First-principles data

Q: What does OFR2 give for the calcium bismuth arsenide Ca2BiAs (P4/mmm, no. 123)?
A: The DOS within ~0.4 eV of E_F is 0.411 states/eV per atom.

Task: estimate the r²SCAN+SOC result for the Ti-V-Mo compound TiVMo6 (P4/mmm, no. 123).
Answer: DOS within ~0.4 eV of E_F 0.620 states/eV per atom

Task: estimate the PBEsol result for Pt substituting for Rh (site 1 of 3) in Ru4Rh3Co5 (P3m1) (16.7% Pt).
Answer: DOS within ~0.4 eV of E_F 1.174 states/eV per atom, spin polarization near the Fermi level -2.58 %, total spin magnetic moment of the cell 14.55 μB and maximum site-projected spin moment 1.831 μB

Q: What does r²SCAN give for a neutral Co interstitial (Co_i) in molybdenum cobalt silicide MoCo3Si5 (I-4m2, no. 119) (36-site supercell)?
A: The DOS within ~0.4 eV of E_F is 0.217 states/eV per atom.

Task: estimate the r²SCAN+rVV10 result for the Mn-Cu-Ga compound MnCu2Ga (P4/mmm, no. 123).
Answer: DOS within ~0.4 eV of E_F 0.360 states/eV per atom and maximum site-projected spin moment 3.593 μB

Task: estimate the LDA result for an As substitutional on Te (As_Te) (next to 5 Pb and 1 Sn) in lead tin mercury telluride Pb3Sn2HgTe6 (Pm, no. 6) (substitution level 1/12) (remark: doubtful: the cells may differ in a second way, such as a distortion that only some of them made, so their differences needn't come from the stated change).
Answer: DOS within ~0.4 eV of E_F 0.340 states/eV per atom

Q: What does r²SCAN give for a Ga substitutional on As (Ga_As) (site 2 of 3) in lanthanum ruthenium nickel arsenide La2RuNi3As4 (C222, no. 21) (substitution level 1/12)?
A: The DOS within ~0.4 eV of E_F is 0.559 states/eV per atom.

Q: What does HSE06 give for a Mn substitutional on Ti (Mn_Ti) (site 1 of 3) in HfTi3C2N2 (P4mm, no. 99) (substitution level 1/12)?
A: The DOS within ~0.4 eV of E_F is 0.195 states/eV per atom, the spin polarization near the Fermi level is -1.34 %, the total spin magnetic moment of the cell is 4.175 μB and the maximum site-projected spin moment is 4.172 μB.

Task: estimate the r²SCAN+SOC result for the neutral Ge vacancy (V_Ge) in strontium nickel aluminum germanide Sr3NiAl3Ge2 (P31m, no. 157) (27-site supercell).
Answer: DOS within ~0.4 eV of E_F 0.399 states/eV per atom

Task: estimate the PBEsol result for the neutral Li vacancy (V_Li) (site 3 of 6) in lithium manganese copper oxide Li14MnCuO9 (P3, no. 143) (25-site supercell).
Answer: DOS within ~0.4 eV of E_F 0.190 states/eV per atom and maximum site-projected spin moment 2.379 μB

Q: What does MGGAC give for the neutral W vacancy (V_W) in titanium tungsten silicide Ti2WSi2 (P4/mbm, no. 127) (30-site supercell)?
A: The DOS within ~0.4 eV of E_F is 0.442 states/eV per atom.

Task: estimate the r²SCAN+SOC result for an In substitutional on Sb (In_Sb) in calcium palladium antimonide Ca2Pd3Sb (P63/mmc, no. 194) (substitution level 1/6).
Answer: DOS within ~0.4 eV of E_F 0.457 states/eV per atom

Q: What does AM05 give for a Pb substitutional on Pt (Pb_Pt) in barium platinum nitride BaPtN (P42/mmc, no. 131) (substitution level 1/8)?
A: The DOS within ~0.4 eV of E_F is 0.411 states/eV per atom.

Task: estimate the PBEsol result for Mn2Fe2Ni3 (R3m).
Answer: DOS within ~0.4 eV of E_F 1.469 states/eV per atom, spin polarization near the Fermi level -4.48 % and maximum site-projected spin moment 1.939 μB

Task: estimate the PBEsol result for the neutral Cr vacancy (V_Cr) (site 2 of 2) in chromium gold gallium carbide Cr4AuGaC2 (P-6m2, no. 187) (32-site supercell).
Answer: DOS within ~0.4 eV of E_F 0.875 states/eV per atom, spin polarization near the Fermi level 2.66 %, total spin magnetic moment of the cell 1.063 μB and maximum site-projected spin moment 0.463 μB

Q: What does PBEsol give for Ti substituting for Zr (site 3 of 3) in Zr5C3N2 (C2/m) (1 in 15)?
A: The DOS within ~0.4 eV of E_F is 0.243 states/eV per atom.

Q: What does r²SCAN give for the neutral Al vacancy (V_Al) (4-fold site) in Ca-Cu-Al compound CaCu2Al2 (I4/mmm, no. 139) (30-site supercell)?
A: The DOS within ~0.4 eV of E_F is 0.461 states/eV per atom.

Task: estimate the OFR2 result for a Li substitutional on vanadium (Li_V) in magnesium vanadium oxide Mg2VO4 (Fd-3m, no. 227) (12.5% Li doping).
Answer: DOS within ~0.4 eV of E_F 0.261 states/eV per atom, spin polarization near the Fermi level 84.58 %, total spin magnetic moment of the cell 3.999 μB and maximum site-projected spin moment 0.906 μB

Q: What does OFR2 give for the neutral O vacancy (V_O) (next to 1 Fe and 1 Mn) in strontium manganese iron oxide Sr2MnFeO6 (P4/mmm, no. 123) (40-site supercell)?
A: The DOS within ~0.4 eV of E_F is 0.202 states/eV per atom, the spin polarization near the Fermi level is -9.47 %, the total spin magnetic moment of the cell is 28.3 μB and the maximum site-projected spin moment is 3.290 μB.

Task: estimate the PBEsol result for a Ta substitutional on W (Ta_W) in ω-WB2 (substitution level 1/16).
Answer: DOS within ~0.4 eV of E_F 0.263 states/eV per atom

Q: What does SOGGA11 give for a Co substitutional on Au (Co_Au) (site 4 of 4) in Au-Cu-In compound Au9CuIn2 (P4/mmm, no. 123) (substitution level 1/18)?
A: The DOS within ~0.4 eV of E_F is 0.430 states/eV per atom, the spin polarization near the Fermi level is -24.76 % and the maximum site-projected spin moment is 1.465 μB.

Q: What does HISS give for a neutral O interstitial (O_i) in niobium titanium oxide NbTi3O8 (C2/m, no. 12) (36-site supercell)?
A: The DOS within ~0.4 eV of E_F is 0.145 states/eV per atom.

Task: estimate the r²SCAN result for the Mo-W-Ti-Al compound MoWTi4Al6 (Cm, no. 8).
Answer: DOS within ~0.4 eV of E_F 0.675 states/eV per atom and ΔH_mix relative to WTi2Al3 (Amm2) and MoTi2Al3 (Amm2) -0.099 meV per atom

Task: estimate the HSEsol result for the Hf-Ir-Al compound HfIr5Al4 (P4/mmm, no. 123) (remark: doubtful).
Answer: DOS within ~0.4 eV of E_F 0.132 states/eV per atom